Computed values

* monoclinic SrHfP2O8 (space group C2/m): DFT-r2SCAN crystal elongation from the Wulff construction 1.11, Wulff shape flatness 1.43, relative area of the most exposed facet family in the Wulff construction 53 %, weighted surface energy of the Wulff shape 0.79 J m-2, formation energy E_f of 5 nm NPs -2.983 eV per atom, ECS sphericity 0.852
* τ-Ni21B6Sb2: DFT-r2SCAN crystal elongation from the Wulff construction 1, Wulff shape flatness 1, weighted surface energy of the Wulff shape 2.03 J m-2, formation energy E_f of 5 nm NPs -0.082 eV per atom, ECS sphericity 0.94
* tetragonal AlGaBaSe4 (space group P4/nbm): r2SCAN+rVV10 crystal elongation from the Wulff construction 1.68, Wulff shape flatness 1, relative area of the most exposed facet family in the Wulff construction 49 %, weighted surface energy of the Wulff shape 0.45 J m-2, formation energy E_f of 5 nm NPs -1.280 eV per atom, ECS sphericity 0.88
* cubic Mo4GaSe8 (space group F-43m): DFT-r2SCAN crystal elongation from the Wulff construction 1, Wulff shape flatness 1, relative area of the most exposed facet family in the Wulff construction 100 %, weighted surface energy of the Wulff shape 0.38 J m-2, formation energy E_f of 5 nm NPs -0.627 eV per atom, ECS sphericity 0.806